{"formula": "rock-salt lanthanum monobismuthide", "xc": "the RPA on a second structure type (on r2SCAN's orbitals)", "zinc-blende relative energy ΔEZB (RPA) [meV per atom]": 637, "absolute RPA energy difference from the zinc-blende structure [meV per atom]": 637}
{"formula": "cubic AuSb", "sg": "Fm-3m, #225", "xc": "the RPA on a second structure type (on r2SCAN's orbitals)", "zinc-blende relative energy ΔEZB (RPA) [meV per atom]": 284, "absolute RPA energy difference from the zinc-blende structure [meV per atom]": 284}
{"formula": "rock-salt lanthanum monoantimonide", "sg": "Fm-3m, #225", "xc": "the RPA on a second structure type (on r2SCAN's orbitals)", "zinc-blende relative energy ΔEZB (RPA) [meV per atom]": 654, "absolute RPA energy difference from the zinc-blende structure [meV per atom]": 654}